[PBEsol+SOC] HoTiGe(001) surface [No. 129], t_film = 7.6 Å: E_vac − E_F = 2.80 eV
[HSE] V5Cr4Ni [P4/mmm], (101) surface, 11.3 Å film: E_vac − E_F = 3.62 eV
[r²SCAN] VMnGa(100) surface [No. 107], t_film = 11.8 Å (remark: doubtful): E_vac − E_F = 3.83 eV
[GGA-PBEsol] WC-type ZrSe(11-20) surface, t_film = 5.3 Å: E_vac − E_F = 3.76 eV
[vdW-DF] Sr2P(11-20) surface [No. 166], t_film = 11.1 Å: E_vac − E_F = 1.89 eV
[GGA-PBEsol] MgScCuZn(110) surface [No. 216], t_film = 6.8 Å: E_vac − E_F = 3.90 eV
[GGA-PBEsol] Zr2PtSi2Ge, (100) film, about 8 Å thick (on the ordered crystal's own axes): E_vac − E_F = 4.21 eV
[N12] VMoNbS6, sheet: E_vac − E_F = 5.76 eV
[HSE] CuGaGe(110) surface [No. 216], t_film = 8.2 Å: E_vac − E_F = 4.50 eV
[r²SCAN] CrMnAl2, (110) film, about 10 Å thick, with indium in place of the outermost aluminum (remark: doubtful): E_vac − E_F = 3.88 eV
[HSE12s] La6SbBi5 [C2/m], (010) surface, 13.9 Å film: E_vac − E_F = 3.56 eV
[r²SCAN] BaCoSi(100) surface [No. 129], t_film = 5.8 Å: E_vac − E_F = 2.08 eV
[GGA-PBEsol] CaRh2B2(010) surface [No. 70], t_film = 6.9 Å: E_vac − E_F = 4.25 eV
[AM05] SrAuGa2Sn(100) surface [No. 44], t_film = 8.7 Å: E_vac − E_F = 3.48 eV
[HSE] InGaBi2, (110) film, with a thickness of about 13 Å, orientation given in the ordered crystal's own axes: E_vac − E_F = 4.05 eV
[r²SCAN] FeCN2(11-20) surface [No. 194], t_film = 4.6 Å (remark: not the ground state; doubtful: the run may have ended in a false, metastable or unconverged electronic or spin state): E_vac − E_F = 4.23 eV
[GGA-PBEsol] LiSr2RuO6(100) surface [No. 87], t_film = 8.2 Å (remark: doubtful: the cells may differ in a second way, such as a distortion that only some of them made, so their differences needn't come from the stated change): E_vac − E_F = 5.53 eV
[r²SCAN] Sc3Cu2Al(101) surface [No. 123], t_film = 12.3 Å: E_vac − E_F = 3.58 eV
[r2SCAN+D3(BJ)] CaCu4Zn4(101) surface [No. 87], t_film = 3.8 Å: E_vac − E_F = 3.97 eV
[HSE03] Sc6MnAs2, (10-10) film, ~12 Å thick, indexed on the ordered crystal's axes, outermost Sc replaced by La (remark: doubtful): E_vac − E_F = 2.59 eV
[N12] Y2RhSi2(100) surface [No. 127], t_film = 13.0 Å: E_vac − E_F = 3.10 eV
[MGGAC] PtB(11-20) surface [No. 164], t_film = 7.7 Å: E_vac − E_F = 5.13 eV
[WC] Mg3Zn3Ga2 [Cmcm], (110) surface, 7.7 Å film: E_vac − E_F = 3.32 eV
[HSEsol] MnCoAlB2(010) surface [No. 38], t_film = 10.1 Å: E_vac − E_F = 4.92 eV